First-principles data

r²SCAN gives In5AlP6 (indium aluminum phosphide) [P-4m2] a hole effective mass (harmonic mean over directions) of 0.215 m0.
GGA-PBEsol predicts that LiZrRhPb [F-43m] (remark: doubtful) has a hole effective mass (harmonic mean over directions) of 0.919 m0.
r2SCAN+D3(BJ) gives SrAgPO4 [I-4] a hole effective mass (harmonic mean over directions) of 6.653 m0.
DFT-LDA predicts that Ba3TaN3 (barium tantalum nitride) [Cmcm] has a hole effective mass (harmonic mean over directions) of 0.700 m0.
WC predicts that AlRhF6 [R-3] (remark: doubtful) has a hole effective mass (harmonic mean over directions) of 6.508 m0.
GLLB-SC predicts that Pb2Sn2Te2SSe [Cm] (remark: doubtful) has a hole effective mass (harmonic mean over directions) of 0.151 m0.
TASK gives B4N3P [Pm] a hole effective mass (harmonic mean over directions) of 0.270 m0.
r2SCAN+D4 gives Rb2Ag2ThS4 (rubidium silver thorium sulfide) [C2/m] (remark: doubtful) a hole effective mass (harmonic mean over directions) of 0.953 m0.
DFT-LDA gives KAgZn3S4 (potassium silver zinc sulfide) [Cm] (remark: doubtful) a hole effective mass (harmonic mean over directions) of 0.643 m0.
HSE predicts that AgAuC2N2S2 [Pmn21] (remark: doubtful) has a hole effective mass (harmonic mean over directions) of 0.520 m0.
GGA-PBEsol gives Ag2PbSnCl6 (silver lead tin chloride) [R3] (remark: doubtful) a hole effective mass (harmonic mean over directions) of 1.399 m0.
r²SCAN gives RuBiSe (ruthenium bismuth selenide) [P21/c] a hole effective mass (harmonic mean over directions) of 0.584 m0.
r2SCAN+D3(BJ)-ATM gives RbCdInF6 (rubidium cadmium indium fluoride) [P312] (remark: doubtful) a hole effective mass (harmonic mean over directions) of 7.102 m0.
r²SCAN gives Na2AgBi [Cmcm] a hole effective mass (harmonic mean over directions) of 0.413 m0.
TASK predicts that Cd6S3Se2Te [P3m1] has a hole effective mass (harmonic mean over directions) of 0.404 m0.
HLE17 gives GaAlB2As2P2 [Pm] a hole effective mass (harmonic mean over directions) of 0.270 m0.
r²SCAN predicts that Ag2CoBr4 (silver cobalt bromide) [I-42m] has a hole effective mass (harmonic mean over directions) of 1.613 m0, a maximum zone-centre vibrational frequency of the computational cell of 236.8 1/cm and a highest spin magnetic moment among all atomic sites of 2.536 μ_B.
mBJ predicts that NaCdPTe4 [I-4] has a hole effective mass (harmonic mean over directions) of 1.301 m0.
GGA-PBEsol predicts that Sr2HfSe4 (strontium hafnium selenide) [Pbam] has a hole effective mass (harmonic mean over directions) of 0.422 m0, a shear modulus (VRH average) of 25.65 GPa, a Young's modulus (Voigt–Reuss–Hill average) of 65.29 GPa, a Hill-averaged Poisson ratio of 0.273 and a longitudinal acoustic velocity (polycrystalline average) of 3.755 km s⁻¹.
vdW-DF gives BaZrSiO5 [C2/c] a hole effective mass (harmonic mean over directions) of 2.207 m0.
r²SCAN gives ScTaO4 [I41md] a hole effective mass (harmonic mean over directions) of 2.139 m0.
HLE17 gives MgTlO6I [P312] (remark: doubtful) a hole effective mass (harmonic mean over directions) of 4.659 m0.
r²SCAN predicts that CdGa4Sb4Te [R3m] has a hole effective mass (harmonic mean over directions) of 0.057 m0.
r2SCAN+D3(BJ) predicts that Sr2ZnCdO2S2 [Cm] has a hole effective mass (harmonic mean over directions) of 0.584 m0.
GGA-PBEsol gives K2AcLaO4 (potassium actinium lanthanum oxide) [P2/m] a hole effective mass (harmonic mean over directions) of 1.255 m0, a shear modulus (VRH average) of 34.74 GPa, a Young's modulus (Voigt–Reuss–Hill average) of 88.67 GPa, a Hill-averaged Poisson ratio of 0.276 and a longitudinal acoustic velocity (polycrystalline average) of 4.496 km s⁻¹.
r2SCAN+D3(BJ)-ATM gives Ag4Ge2S4TeSe [Cm] (remark: doubtful) a hole effective mass (harmonic mean over directions) of 0.270 m0.
DFT-LDA predicts that Sr4SeSBr4 [C2/m] has a hole effective mass (harmonic mean over directions) of 0.768 m0.
PBEsol+D3(BJ) gives CsO4Br [F-43m] (remark: doubtful) a hole effective mass (harmonic mean over directions) of 2.966 m0.
r²SCAN gives Sc3In3YN7 (scandium indium yttrium nitride) [R3m] a hole effective mass (harmonic mean over directions) of 0.458 m0.
HSE gives ZnHfO3 (zinc hafnium oxide) [R-3] (remark: doubtful) a hole effective mass (harmonic mean over directions) of 1.507 m0.
GGA-PBEsol predicts that Ca2PtH4 (calcium platinum hydride) [I4/mmm] (remark: doubtful: the gap is so narrow that the bands may be inverted) has a hole effective mass (harmonic mean over directions) of 0.349 m0.
r²SCAN predicts that In3Ga3Se2STe3 [P1] has a hole effective mass (harmonic mean over directions) of 0.288 m0.